Computed values

interstitial hydrogen beneath the stepped Rh(211) surface (1.4 H atoms/nm², most stable site 2.15 to 4.3 Å deep) was studied in rev-vdW-DF2, where its H solution energy relative to half a gas-phase H2 molecule (negative if exothermic) equals 0.34 eV.
interstitial chlorine just below the silicon-terminated (011) surface of PtSi (axes b < a < c, 1.3 Cl atoms/nm², most stable site 2.37 to 4.73 Å deep) was studied in BEEF-vdW on rescaled rev-vdW-DF2 geometries (remark: the same calculation in rev-vdW-DF2 missed its lab check on pure metals; metastable, as a structure with a displaced host atom lies lower), where its chlorine incorporation energy for μ_Cl = E(HCl) − ½ E(H2) (gas-phase references, negative if exothermic) equals 5.11 eV and its energy relative to the adsorbed state Cl* equals 6.62 eV.
interstitial P in the subsurface of Si/Ti-terminated TiSi(210) (axes b < c < a, 1.0 P atoms/nm², most stable site up to 2.15 Å deep) was studied in BEEF-vdW on rescaled rev-vdW-DF2 geometries (remark: the same calculation in rev-vdW-DF2 missed its lab check on pure metals; metastable, as a structure with a displaced host atom lies over 1 eV lower), where its E_abs = E(host + P) − E(host) − [E(PH3, gas) − 3/2 E(H2, gas)] equals 1.84 eV and its energy relative to the adsorbed state P* equals 2.81 eV.